Cd6S5Se (space group Pmm2) by DFT-r2SCAN => E_f -0.81 eV per atom
Al2Mo3Nb3 (space group Pmm2) by DFT (LDA) (remark: doubtful: it includes the strain energy of another functional's geometry) => E_f -0.21 eV per atom
MgYScAl (space group F-43m) by DFT (LDA) => E_f -0.30 eV per atom
Ag2AuMg3 (space group P4/mmm) by vdW-DF => E_f -0.39 eV per atom
Ti3InZn2 (space group P4/mmm) by DFT (LDA) => E_f -0.24 eV per atom
Co3V2 (space group I4/mmm) by MACE-MPA-0 (machine-learned potential) => E_f -0.08 eV per atom
Nb3Rh (space group Fm-3m) by DFT-r2SCAN => E_f -0.24 eV per atom
AgCuMnSiTe4 (space group I-4) by DFT-HSE06 => E_f -0.32 eV per atom
Sr2N2F (space group C2/c) by vdW-DF3-opt2 => E_f -1.71 eV per atom
CdPb2Se4Sn (space group P2/m) by DFT (LDA) => E_f -0.45 eV per atom
Cl6GaMgTl (space group P312) by DFT-r2SCAN => E_f -1.57 eV per atom
NiCu3 (space group Cmmm) by DFT-r2SCAN => E_f 0.02 eV per atom